Q: What does r2SCAN give for a Zn atom (bonded to 5 O; 3.46 Å from the defect) at interstitial H (charge -1; as H on metal; nearest metals In at 1.8 Å, Zn at 2.2 Å, Zn at 2.5 Å, In at 2.7 Å and In at 3.0 Å) in indium zinc oxide (amorphous, 2 In per 1 Zn) (remark: not checked against measurements; a learned potential made the glass; usually not the lowest form at this charge; includes a lasting rearrangement of the glass; without the cell's charged background, about 0.2 eV higher per unit of positive charge; with the core hole its sign may differ)?
A: The initial-state Zn 1s core-level binding energy shift relative to the Zn average in the defect-free film is -0.21 eV and the Zn 1s BE shift (initial state only, same atom, defective minus pristine) is -0.02 eV.

Q: What does r²SCAN+rVV10 give for the band of the O-H stretch of hydrogen-bonded OH bonded to Si (one mode per cell) at the reacting site before the step O-H* + O-Ru(EtCp)* → (O)2Ru* + EtCpH (earlier: Ru(EtCp)(dmpd) binds at O-H and loses dmpd as Hdmpd; dmpd = 2,4-dimethylpentadienyl) on amorphous SiO2 with 4.1 OH per nm² (1.5 nm² cell) (remark: not checked against measurements; one small patch, and a learned potential made the glass)?
A: The integrated IR absorption intensity per cell, polarised along the surface normal is 16 km/mol.

Q: What does r2SCAN give for a Zn atom (bonded to 4 O; 2.16 Å from the defect) at an O vacancy holding one H (charge +1; as H on metal; the missing O was bonded to 1 In and 3 Zn; nearest metals In at 1.8 Å, Zn at 2.1 Å, Zn at 2.2 Å, Zn at 2.2 Å and In at 3.3 Å) in indium zinc oxide (amorphous, 1 In per 3 Zn) (remark: such values missed their lab check; a learned potential made the glass)?
A: The ⁶⁷Zn NQCC (C_Q) is 13.7 MHz and the η (EFG) is 0.68.

Q: What does RPBE on r²SCAN geometries give for Hf substituting for Zr in amorphous Cu50Zr50 (mean over sites) (remark: not checked against measurements; a learned potential made the glass; only 1 site gave a value)?
A: The formation energy of the substitutional atom, bulk Hf and Zr references is 0.02 eV.

Task: estimate the r²SCAN with a full core hole result for an O atom (neighbours Ga at 1.88 Å (which has 4 O), Ga at 1.96 Å (5 O), Ga at 2.02 Å (5 O); 2.61 Å from the defect) at an O vacancy (charge +2; the missing O was bonded to 1 In and 2 Ga; nearest metals In at 1.8 Å, Ga at 2.2 Å, Ga at 2.5 Å, In at 3.2 Å and Ga at 3.5 Å) in amorphous mixed oxide of indium, gallium and zinc in the atomic proportions 1:4:1 (1 eV broadening, energy scale calibrated to ZnO's measured peak) (remark: not checked against measurements; a learned potential made the glass; includes a lasting rearrangement of the glass).
Answer: O K-edge σ_abs at peak 1 of 4 1.36 Mb, O K-edge XAS intensity at the top of peak 2 of 4 (as a cross section) 0.87 Mb, σ_peak (O K-edge XAS, peak 3 of 4) 0.71 Mb and photoabsorption cross-section σ at O K-edge peak 4 of 4 0.55 Mb

Q: What does r²SCAN ΔSCF give for a N–Y defect pair (N_O–Y_La) in A-type La2O3 (charge -1, on the O site with 6 La at 2.73 Å, atom: Y with 6 O at 2.24 to 2.83 Å and 1 N at 2.60 Å, part of the defect) (remark: such values missed their lab check, which had only other elements)?
A: The Y 3d core-level shift with respect to Y_La in the 0 charge state is -0.35 eV, the initial-state Y 3d binding-energy shift with respect to the Y_La defect with charge 0 is -0.21 eV and the final-state relaxation contribution to the Y 3d BE shift (reference: Y on the La sublattice at charge 0) is -0.14 eV.

Task: estimate the CCSD(T)//ωB97X-D3(BJ) result for the gas-phase dissociative electron attachment e⁻ + SbMe2(NEt2) → SbMe(NEt2) + CH3⁻ (remark: not checked against measurements).
Answer: thermochemical threshold at 0 K 2.37 eV

Task: estimate the RPBE//rev-vdW-DF2 result for the TiSi2(111) surface reaction SiH3N(CH3)2* → SiH2N(CH3)2* + H* (C54 structure, Si-terminated slab, 5.9 at./nm² of preadsorbed I) (1.36 nm² cell) (remark: the layer has a lower arrangement that the search missed; the saddle has no imaginary mode on a rigid slab; the surface itself rearranges; it binds differently on the clean surface).
Answer: transition-state destabilisation relative to the clean surface, both energies referenced to the gas (positive = less stable) 2.30 eV

Task: estimate the HISS result for an O vacancy near the interface of a-Al2O3 on ML MoS2 (3.7 Å into the amorphous Al2O3 from interface 1, total charge 0, reaction: the O vacancy + H2 → 2 H on its cations) (remark: one path at one site in one model; an end point may not be fully relaxed; may include a change elsewhere in the stack; not checked against measurements).
Answer: energy of the final state with respect to the neutral site plus free H2 -0.35 eV

Q: What does r2SCAN give for an O atom (bonded to 2 In and 2 Zn at 1.99 to 2.51 Å) in indium zinc oxide (amorphous, 1 In per 2 Zn) (defect-free, quenched sample 3) (remark: such values missed their lab check; a learned potential made the glass)?
A: The nuclear quadrupole coupling constant C_Q of ¹⁷O is 3.35 MHz and the η (EFG) is 0.21.

Task: estimate the LAK on r²SCAN geometries result for a Ga atom (bonded to 4 O; 3.65 Å from the defect) at an O vacancy (charge +2; the missing O was bonded to 2 In and 1 Ga; nearest metals Ga at 2.3 Å, In at 2.5 Å, Zn at 2.6 Å, In at 2.9 Å and Zn at 3.2 Å) in amorphous InGaZnO4 (cooled at 3 K/ps) (remark: such values missed their lab check; a learned potential made the glass; includes a lasting rearrangement of the glass).
Answer: ⁷¹Ga C_Q 13.1 MHz

Q: What does r²SCAN ΔSCF on r²SCAN+rVV10 geometries give for an O atom (bonded to C and Si) of intact adsorbed SiPh(OMe)3 on a-Al2O3 (7.2 OH/nm²) (coverage 0.45 per nm²) (remark: its lab check passed, but had no case like this; one small patch, and a learned potential made the glass; the surface is metastable, as it has a lower form)?
A: The binding energy Eb of the oxygen 1s level with respect to the vacuum level of the surface without adsorbates (calibrated to one measured line) is 537.98 eV, the ΔEB(O 1s) relative to the substrate line is 1.94 eV, the ΔBE_initial(O 1s) vs. substrate peak is 1.25 eV and the final-state relaxation term in BE(O 1s) − BE(substrate O 1s) is 0.69 eV.

Task: estimate the RPBE//rev-vdW-DF2 result for decomposition of adsorbed RhCl(PF3)2 to adsorbed RhCl(PF3) and adsorbed PF3 on the Rh(100) surface (remark: this method puts whole depositions too far uphill; a bond is so stretched that an adsorbate may be little more than its pieces).
Answer: ΔE of reaction with adsorbates at infinite separation -0.47 eV

Task: estimate the r2SCAN result for vacancy-mediated Sb diffusion in AlSc (space group Pm-3m, No. 221) (on Al's site, paired with a vacancy of Al) (remark: not checked against measurements; the whole cell distorts, so it may depend on the cell's size; an upper bound; activation energies built on it missed their lab check).
Answer: activation energy for migration in three dimensions 2.73 eV and highest saddle-point energy for solute jumps, relative to the most stable solute–vacancy pair 2.17 eV

Task: estimate the rev-vdW-DF2 result for an ordered monolayer of the carboxylic acid C7HF5O2 (R-COOH → RCOO* + ½ H2, R = pentafluorophenyl) on bare Ta(110) (remark: this kind of calculation missed its lab check; at one density or more, a carboxylate has bent over, and binds through its carbon too).
Answer: SAM packing density with the lowest energy per adsorbate (3.26 vs 3.72 vs 4.35) 3.26 molecules/nm²

Task: estimate the HISS result for H interstitial in amorphous In-Si-O (In:Si = 5:1) (remark: a learned potential made the glass; the activation energy is too high, to judge by measurements on In-Ga-Zn oxides).
Answer: standard deviation across samples of the long-range diffusion barrier starting from the lowest-energy site, charge +1 0.17 eV

Task: estimate the rev-vdW-DF2 result for the reaction SiH3Cl* → SiH2Cl* + H* on Si-terminated MnP-type RhSi(011) (axes b < a < c) precovered with 4.4 PF3 per nm² (1.58 nm² cell) (remark: this method missed its lab check on clean surfaces' barriers; an adsorbed state may be short-lived).
Answer: activation energy from the adsorbed reactant 0.15 eV

Q: What does RPBE//rev-vdW-DF2 give for the reaction Si2H6* → 2 SiH3* on Ni-terminated δ-Ni2Si(100) (axes b < a < c) precovered with 13.4 Si per nm² (1.05 nm² cell) (remark: the clean surface was searched harder than the layer; it binds differently on the clean surface)?
A: The transition-state destabilisation relative to the clean surface, both energies referenced to the gas (positive = less stable) is 2.67 eV.

Task: estimate the optB88-vdW//rev-vdW-DF2 result for SiH2I2 on Ni/Si-terminated NiSi(111) with 1.9 Me-amd nm⁻² preadsorbed (1.54 nm² cell, Me-amd: N,N'-dimethylacetamidinate) (remark: the same calculation in rev-vdW-DF2 missed its lab check on clean surfaces; a pose with a barely broken bond is lower; an adsorbed state may be short-lived; it may split as it lands; the search may have missed a lower arrangement of the layer; the clean surface's cell may differ in width; it binds differently on the clean surface).
Answer: coverage-induced change in adsorption energy from the clean surface (positive if weaker) -0.07 eV

Q: What does r2SCAN give for Cu occupying Al sites at the coincidence-lattice interface of RuAl(110) against Ta-terminated TaN(0001) (WC structure) (one solute atom per 1.51 nm², matched at 6:10 surface cells, rotated by 24.7°, TaN strained by 1.6% and -0.5%) (remark: this method missed its lab check; an idealized interface, with no sites tried inside the TaN; the host has moments that may be an artifact; its electronic state is unsure; may not be fully relaxed; the conductor would break within itself first)?
A: The Rice-Wang embrittlement energy per solute atom, signed negative for embrittlers and positive for cohesion enhancers, solute ending up on the RuAl fracture surface is 0.20 eV and the solute-induced change in the work of separation per unit area, with the solute left on the RuAl fracture surface is 0.02 J m-2.

Q: What does r2SCAN give for an ordered alloy formed by replacing 1 out of every 16 Cu atoms with Y in Cu (space group Fm-3m, No. 225) (neutral Cu15Y cell of symmetry Im-3m, in tension along [110], other stresses relaxed)?
A: The d(Cu–Cu) (most elongated Cu–Cu bond, tensile strain ε = 0%) is 2.492 Å, the d(Cu–Cu) (most elongated Cu–Cu bond, tensile strain ε = 1%) is 2.525 Å, the d(Cu–Cu) (most elongated Cu–Cu bond, tensile strain ε = 2.5%) is 2.575 Å, the d(Cu–Cu) (most elongated Cu–Cu bond, tensile strain ε = 3.8%) is 2.619 Å, the d(Cu–Cu) (most elongated Cu–Cu bond, tensile strain ε = 4.4%) is 2.642 Å and the d(Cu–Cu) (most elongated Cu–Cu bond, tensile strain ε = 5%) is 2.665 Å.

Task: estimate the PBEsol result for Mo diffusion along the coincidence interface of Ru(0001) with O-terminated α-quartz SiO2(0001) (matched at 13:4 surface cells, rotated by 13.9°, SiO2 strained by -0.9% and -0.9%) (remark: the same calculation in r2SCAN missed its lab check; an idealized interface; a lower path may exist).
Answer: migration barrier of the Mo_Ru–V_Ru complex in the [2-1-10] direction 2.96 eV and migration barrier of the Mo_Ru–V_Ru complex in the [01-10] direction 2.96 eV

Task: estimate the r2SCAN result for crystalline GaAlAs2 (P-4m2) with 3.4×10²⁰ cm⁻³ of Zn impurities at 3.12% Al-site occupancy (ordered alloy, periodic array of neutral dopants, at the undoped r2SCAN lattice) (remark: the same calculation in HSE06 missed its lab check).
Answer: spin-orbit-induced change in the Drude effective mass of the dopant-free host with the same number of holes in rigid bands 23 %

Task: estimate the HISS result for interstitial H near the SiO2/Si0.5Ge0.5(001) interface, with Si0.5Ge0.5 strained to match Si (0.9 Å into the amorphous SiO2 from interface 2, bonded to 1 O at charge +1, bonded to 1 Si at charge -1, Fermi level at the VBM of Si0.5Ge0.5, against H2 molecules) (remark: one site in one model; its rebonding leaves an atom further out short of a bond; not checked against measurements).
Answer: ΔHf (q = 0) 1.35 eV